Simulation summary

When VMoN2 in P63/mmc is calculated with r2SCAN, the shear elastic modulus is 215.7 GPa and the Young's modulus is 520 GPa.
When Ac2Ti2As2O3 in I4/mmm, tetragonal is calculated with r2SCAN, the shear elastic modulus is 56.5 GPa and the Young's modulus is 141 GPa.